First-principles data

Ag3Te6BrCl2 (space group P1), under an applied pressure of 6 GPa; SG4 (remark: doubtful: the average over energy may be far from the value at the Fermi level itself, and can even change the other way); density of states within about 0.4 eV of the Fermi energy 0.241 states/eV per atom